MS1 predicts that VMoP2(10-10) surface (space group P-3m1) (5.4 Å thin film) has a surface formation energy of 1.70 J/m².